Q: What does rev-vdW-DF2 give for MgCp2 adsorbed on bare NiSi(010), in the setting Pnma, whose b is the shortest axis (adsorbed as the whole molecule, 0.89 per square nanometre) (remark: may include a relaxation of the slab itself; partly dissociated, with a bond stretched by over 18%; the thin slab distorts; the surface is metastable, as it has a lower form; at best metastable, as a reacted form is lower in r2SCAN+rVV10)?
A: The shortest adsorbate–surface Mg–Ni distance is 2.68 angstrom.